Simulation summary

Crystal & System & Theory & Remark & Defect-induced shift in the O 1s binding energy of the same atom [eV] \\
\hline
La-incorporated HfO2/SiO2 on Si(001) & O atom (bonded to 2 Si at 1.63 to 1.67 Å with an angle of 135°; 3.5 Å from the defect's centre; 0.9 Å into the amorphous SiO2 from the Si/SiO2 interface at the channel's lower face) at a Si dangling bond (backed by three Si) (charge 0; spin moment 1 μB; 0.7 Å into the Si from the Si/SiO2 interface at the channel's lower face) in a stack & HSE06 ΔSCF & atoms' shifts narrowly missed their lab check; one small model of the interface; the mean of any spin-split line & -0.02 \\